First-principles data

| crystal | symmetry | case | theory | result |
|---|---|---|---|---|
| V2MoPd | - | (110) film, about 11 Å thick, with Zn for the outermost Pd | DFT-PBEsol | mean distance to the nearest neighbour 2.538 Å; height between the outermost atoms 8.788 Å; distance from a replaced site to the nearest atom of the rest of the film 2.690 Å |
| YSc3Ni4 | R-3m | (10-10) surface, 3.8 Å film | DFT-r2SCAN | mean distance to the nearest neighbour 2.466 Å; distance between the film's outermost nuclei 3.037 Å; shortest distance between two atoms 2.365 Å |
| GeSi3C3Sn | Amm2 | (010) surface plane, film thickness 6.9 Å | DFT-r2SCAN | mean distance to the nearest neighbour 1.985 Å; distance between the film's outermost nuclei 6.503 Å; shortest distance between two atoms 1.845 Å |
| NbMn2S6 | C2/m | 2D sheet, 2 ML | r2SCAN+D3(BJ) | mean distance to the nearest neighbour 2.347 Å; height between the outermost atoms 8.749 Å; mean spacing of the layers 5.782 Å |
| LaYRuCu | - | (110) film, about 7 Å thick, with Ag for the outermost Cu | DFT-PBEsol | mean distance to the nearest neighbour 2.874 Å; height between the outermost atoms 5.361 Å; distance from a replaced site to the nearest atom of the rest of the film 2.984 Å |
| CoNi | R-3m | (10-11) surface plane, film thickness 8.5 Å | DFT-r2SCAN | mean distance to the nearest neighbour 2.404 Å; distance between the film's outermost nuclei 7.775 Å; shortest distance between two atoms 2.386 Å |
| Au2ZnAt4 | I-42m | (101) surface plane, film thickness 5.7 Å | DFT-PBEsol | mean distance to the nearest neighbour 2.656 Å; distance between the film's outermost nuclei 4.770 Å; shortest distance between two atoms 2.642 Å |
| Rb2NaIrBr6 | P-3m1 | (10-10) surface plane, film thickness 12.7 Å | DFT-HSE06 | mean distance to the nearest neighbour 2.741 Å; distance between the film's outermost nuclei 10.65 Å; shortest distance between two atoms 2.503 Å |
| AgIn2AsSe2 | I-4m2 | (100) surface plane, film thickness 6.4 Å | DFT-r2SCAN | mean distance to the nearest neighbour 2.599 Å; distance between the film's outermost nuclei 4.878 Å; shortest distance between two atoms 2.535 Å |
| MgPtCuIn | F-43m | (110) surface, 9.0 Å film | DFT-r2SCAN | mean distance to the nearest neighbour 2.672 Å; distance between the film's outermost nuclei 7.680 Å; shortest distance between two atoms 2.631 Å |
| Li6S2Se | I4/mmm | (101) surface plane, film thickness 4.0 Å | DFT-PBEsol | mean distance to the nearest neighbour 2.399 Å; distance between the film's outermost nuclei 3.119 Å; shortest distance between two atoms 2.362 Å |
| V3Ru5 | Pbam | (100) surface plane, film thickness 10.4 Å | DFT-r2SCAN | mean distance to the nearest neighbour 2.421 Å; distance between the film's outermost nuclei 9.287 Å; shortest distance between two atoms 2.274 Å |